r2SCAN+D3(BJ) gives NdOI [P4/nmm] a largest spin moment on one atom of 2.895 μB.